{"formula": "Heusler Au2ZrIn", "sg": "Fm-3m", "xc": "r²SCAN", "states at the Fermi level [per eV per atom]": 0.31}